Computed values

Compound	Symmetry	Theory	Result
Ti2Ni2GaSb	I-42d	r²SCAN + spin-orbit coupling	spin-splitting energy ΔE (VB) 0.00 meV; spin splitting Δ_CB 0.00 meV; k-linear conduction-band spin-splitting coefficient 0.12 eV Å
CoNiPt	I4mm	r²SCAN	electric field gradient V_zz at Co -4.21 ×10²¹ V/m²; asymmetry parameter of the electric field gradient at Co 0.00; Co quadrupolar coupling constant C_Q (absolute value) 42.7 MHz; highest Co NQR frequency 9.15 MHz; electric field gradient V_zz at Ni -2.98 ×10²¹ V/m²; asymmetry parameter of the electric field gradient at Ni 0.00